Task: estimate the rev-vdW-DF2//r2SCAN+rVV10 result for the reaction RuCp2 → C10H9Ru* + H* (by C-H scission; RuCp2 = bis(cyclopentadienyl)ruthenium) on TiN(111) covered by a complete O layer continuing the N sublattice, with H on one third of the O atoms (cell footprint 0.93 nm²) (remark: r2SCAN+rVV10 missed its lab check on barriers; a structure isn't fully relaxed).
Answer: activation barrier from the adsorbed state 3.40 eV and ΔE‡ relative to the separated reactants 2.58 eV

Task: estimate the ωB97M-V//ωB97X-D3(BJ) result for gaseous HfOCl2 (name: dichlorooxohafnium).
Answer: Hf 5d character of the added electron's orbital in the geometry-optimised anion 45 %, Hf 6s character of the added electron's orbital in the geometry-optimised anion 42 %, weight of the relaxed anion's excess-electron orbital outside the span of the occupied free-atom shells 10 % and r.m.s. radius of the attached electron's orbital in the geometry-optimised anion 1.9 Å

Q: What does HSE06 on r2SCAN+rVV10 geometries give for P21/c monoclinic ZrO2 with 3.12% La and 3.12% Gd cation-site substitution and 1.56% compensating O-site vacancies (zero pressure, one Zr30LaGdO63 SQS) (remark: not checked against measurements; 4f levels left out)?
A: The calculated energy gap (counting any defect levels) is 4.93 eV.

Task: estimate the r2SCAN + T-matrix and Boltzmann transport result for Li on In's site in zinc-blende InP (F-43m) (charge -2, no free-carrier scattering, 1e20 defects/cm³) (remark: this method missed its lab check on dopants that give free carriers; the defect's scattering is probably a little low; the change in the bonds probably reaches beyond the atoms calculated).
Answer: phonon thermal conductivity at room temperature with defect-induced force-constant changes but no mass difference 24.9 W/m·K

Q: What does PBEsol ΔSCF on r2SCAN+rVV10 geometries give for an Al atom (bonded to F and 2 C, and to O of the surface) of intact adsorbed AlMe2F on SiO2(101) (α-cristobalite, single SiOH: 4.9 nm⁻²) (adsorbed at an areal density of 0.61/nm²) (remark: not checked against measurements)?
A: The core-level Al 2p3/2 binding-energy shift (relative to Al bonded to F and 2 C in gaseous AlMe2F) is -1.21 eV.

Task: estimate the hybrid DFT (HSE06) result for oxygen-vacancy–hydrogen complex near the interface of an amorphous Al2O3 film on amorphous InGa3Zn2O8 (distance from interface 1 into the amorphous Al2O3: 1.2 Å) (remark: one site in one model; this method missed its lab check).
Answer: Fermi-contact term A_iso for Ga-69, atom of highest spin density, q = 0 2060.0 MHz

Q: What does DFT-PBEsol give for wurtzite GaN with Lu on 33.3% of the cation sites (stress-free, one quasi-random Ga32Lu16N48 cell) (remark: not checked against measurements)?
A: The static dielectric constant perpendicular to c at fixed strain is 11.03 and the c-axis static dielectric constant, strain-clamped is 13.62.

Q: What does r2SCAN with HSE06 band edges + a polaron self-interaction correction give for a Cl-for-O substitution in tetragonal lead titanium oxide (on the 1b site with 1 Ti neighbours at a mean 1.76 Å, with chemical potentials relative to the elements of 0 eV for Cl and 0 eV for O) (remark: not checked against measurements)?
A: The defect formation energy at the valence band maximum (q = 0) is 2.88 eV.

Q: What does transition-state theory on rev-vdW-DF2//r2SCAN+rVV10 give for the reaction RuO4 → RuO3* + O* at a full inhibitor layer of hexafluoroacetylacetone (enol) (bound by Hhfac → C5HO2F6* + ½ H2; 2.5 per nm²) on bare Ru(0001) surface (1.57 nm² periodic slab, gas held at 10 Pa) (remark: not checked against measurements; from a constrained structure, not a true saddle; its electronic state is in doubt; other bonds change too; the rate leaves out the wait in a deeper state, so may be far too fast; the top may be a constrained point on the way into the layer; with estimated vibrations)?
A: The log10 of the site-normalised net rate (s⁻¹) at 150 °C, parallel reactions not considered is -5.2, the log10 of the site-normalised net rate (s⁻¹) at 250 °C, parallel reactions not considered is -4.1 and the log10 of the site-normalised net rate (s⁻¹) at 350 °C, parallel reactions not considered is -3.3.

Task: estimate the LAK with a full core hole on r2SCAN geometries result for an O atom (of a hydroxyl; neighbours Zn at 2.09 Å (which has 4 O), Ga at 2.11 Å (5 O), In at 2.15 Å (5 O); H at 0.993 Å; 0.99 Å from the defect) at interstitial H (charge +1; as a hydroxyl; nearest metals Zn at 2.5 Å, In at 2.6 Å, Zn at 2.6 Å, Ga at 2.7 Å and Zn at 2.9 Å) in InGaZnO4 in a low-density amorphous state at 5.53 g/cm³ (broadening width 1 eV, energies corrected to reproduce the experimental peak in ZnO) (remark: such values missed their lab check; a learned potential made the glass; the structure isn't a minimum in HSE06; includes a lasting rearrangement of the glass).
Answer: E_onset (O K-edge, σ = 0.25 Mb) 533.40 eV, normalized first moment of the O K-edge XAS spectrum over 528–548 eV 539.53 eV, O K-edge XANES peak energy (peak 1 of 2) 538.1 eV and energy position of oxygen K-edge XANES peak 2 of 2 541.5 eV

Q: What does optB86b-vdW on r2SCAN geometries give for dissolved Si in cubic scandium trialuminide (Pm-3m, cubic) (chemical-potential range limited by precipitation of the pure elements or by vacancies forming spontaneously, without other compounds as competing phases) (remark: the same calculation in r2SCAN missed its lab check)?
A: The equilibrium activation energy Q for diffusion via Al vacancies in the Al-rich limit, measured from its lowest-energy site is 2.30 eV and the Sc-rich equilibrium activation enthalpy of diffusion via V_Al, with its most stable site as the zero of energy is 1.66 eV.

Q: What does r2SCAN-D4//ωB97X-D3(BJ) give for the gas-phase ion-pair formation e⁻ + SnCl3(NEt2) → SnCl2(NEt2)⁺ (as loosely held pieces) + Cl⁻ + e⁻ (remark: not checked against measurements)?
A: The reaction threshold energy from thermochemistry at 0 K is 5.83 eV.

Task: estimate the HSE06 ΔSCF result for a C atom (bonded to 3 Si at 1.86 to 1.88 Å and 1 Al at 2.12 Å; 2.9 Å from the defect's centre; 0.8 Å into the 4H-SiC from the interface at the C face (000-1) of 4H-SiC) at a C dangling bond (backed by three Si) (charge -1; 0.9 Å into the 4H-SiC from the interface at the C face (000-1) of 4H-SiC) in a stack of Al2O3 on 4H-SiC(0001) (remark: atoms' shifts narrowly missed their lab check; one small model of the interface).
Answer: C 1s core-level shift relative to the same atom in the defect-free structure -0.83 eV

Q: What does HISS give for the Ir interstitial in gallium(III) nitride (N↑ − N↓ equivalent to 0 μB at q = +3 and 1 μB at q = +2, higher-lying local minimum at q = +2) (remark: one charge is never the lowest (negative U); such values missed their lab check)?
A: The emission bandwidth at 0 K for hole capture by a center of charge +2 is 0.49 eV.

Task: estimate the ωB97X-D3(BJ) result for gaseous InCl3(NMe3)⁺ (doublet, in loosely held pieces, cation of: trichloro(trimethylamine)indium).
Answer: Hirshfeld partial charge on indium 0.69 e, lowest Hirshfeld (stockholder) charge at any one chlorine centre -0.23 e, highest Hirshfeld charge on any Cl atom -0.15 e, Hirshfeld spin population on the In atom 0.00 and Hirshfeld spin population on each Cl atom 0.00

Q: What does r2SCAN+rVV10 give for a shorted capacitor of polar (Pca21) Hf0.5Zr0.5O2 (111) between Ru(0001) electrodes (6 cation planes thick, ordered alloy, hcp Ru strained to fit the film, abrupt single-domain model, polarization counted from cubic fluorite, with 1/2 O added and 1/2 H added for each outermost cation at its top interface, at the top electrode) (remark: this method missed its lab check; includes any change in the interface's bonding)?
A: The change in electron Schottky barrier height on polarization reversal (P away from minus toward the electrode) is -0.29 eV, the electron barrier change ΔΦ_n upon switching, scaled to the thick-film limit (polarization away from the electrode minus toward it) is -0.26 eV and the effective screening length λ is -0.036 Å.